Computed values

* NbZrTiO6 in #156: MS2 net magnetic moment μ 0.11 Bohr magnetons per atom